Nb₄N₃ in I4/mmm, silicon diffusion via vacancies, on Nb's site, paired with a vacancy of Nb, rich limits set by the pure elements or spontaneous vacancies, ignoring other compounds
functional: RPBE on r2SCAN geometries
remark: the same calculation in r2SCAN missed its lab check; diffusion in real samples may be far faster
Nb-rich activation energy for diffusion via equilibrium vacancies: 4.40 eV
N-rich activation energy for diffusion via equilibrium vacancies: 3.03 eV

α-cristobalite SiO₂(101) with 4.9 Q3 silanols (single Si-OH) per nm², reaction O-Cu(dmap)* + H2O → O-Cu(OH)* + Hdmap (co-reactant's ligand exchange; following O-H* + Cu(dmap)2 → O-Cu(dmap)* + Hdmap; the grafted Cu is bonded to one O and one OH of the surface; dmap = 1-dimethylamino-2-propoxo), 1.63 nm² cell
functional: r2SCAN+rVV10
remark: the reference surface relaxed to a lower form
Cu-O bond length of the newly formed bond in the product: 1.82 Å

Mo((CH₃)₃CN)2Cl₂* → Mo(CH₃C(CH₂)(CH₃)N)((CH₃)₃CN)Cl₂* + H* over Mo(110) at 14.3 preadsorbed Zn per nm², 1.75 nm² cell
functional: harmonic transition-state theory on optB88-vdW//rev-vdW-DF2
remark: the same calculation in rev-vdW-DF2 missed its lab check on clean surfaces' barriers; an adsorbed state may be short-lived; may be too fast, as any rise to the separated fragments isn't counted
log10 of the rate constant of the forward reaction in s⁻¹ at 200 °C: -4.8
log10 of the rate constant of the forward reaction in s⁻¹ at 300 °C: -1.8
log10 of the rate constant of the forward reaction in s⁻¹ at 400 °C: 0.3

metathesis reaction W(CH₃)₆ + Zn(C₂H₅)₂ → W(C₂H₅)(CH₃)₅ + Zn(C₂H₅)(CH₃) in the gas phase
functional: ωB97X-D3(BJ)
W–C interatomic distance for the bond that reacts in the first reactant: 2.13 Å
Mayer bond order in reactant 1 of the W–C bond involved in the reaction: 1.09
Hirshfeld stockholder charge of the first reactant's tungsten atom: 0.64 e
separation between the Zn and C atoms of the second reactant's reacting bond: 1.96 Å
Zn–C Mayer bond order in the second reactant (reacting bond): 0.97
Hirshfeld charge of the zinc atom in the second reactant: 0.48 e

reaction Al(C2H5)(EtCp)* → Al(C2H5)* + (EtCp)* on Al/Ru-terminated RuAl(110)
functional: harmonic transition-state theory on rev-vdW-DF2
remark: this method missed its lab check on barriers
log₁₀(k_−1/s⁻¹), reverse step, per site with θ = 1 for each reacting adsorbate, T = 300 °C: 6.9

β-Ga₂O₃, V(O)-S(O), on the O site with 3 Ga neighbours at a mean 1.91 Å and the O site with 3 Ga neighbours at a mean 1.91 Å, net spin 0 μB at charge +2 and 1 μB at charge +1, in a metastable form at charge +2
functional: DD-r2SCAN + one-dimensional multiphonon theory with HSE06 coupling
remark: one charge is never the lowest (negative U); one vibration describes it poorly; from an extrapolated curve; near or past the s-wave limit, so it only shows fast capture; such values missed their lab check badly, and real capture can be far faster
σn (direct multiphonon, 300 K, q = +2): 5.9e-12 cm²

freestanding (001)-oriented monoclinic ZrO₂ (P21/c) thin film with a thickness of 6 cation layers, 2×1 cell, bare, doped with 1 Si for Zr per 54 Å² cell, dopants in the outermost cation layer
functional: r2SCAN on r2SCAN+rVV10 geometries
remark: not checked against measurements
dissolution energy of SiO2 (α-cristobalite) with formation of monoclinic ZrO₂: -0.671 eV per Si
ΔE_vac(doped) − ΔE_vac(undoped) with ΔE_vac taken as dopant-side face minus far face: -0.23 eV

reaction 3/2 [RhCl(CO)2]2(g) + 11/6 Si3H8(g) → Rh3Si4(s) + 3/2 SiCl2(g) + 6 CO(g) + 22/3 H2(g)
functional: rev-vdW-DF2
remark: this method missed its lab check, putting depositions too far uphill
electronic energy of reaction: -1.25 eV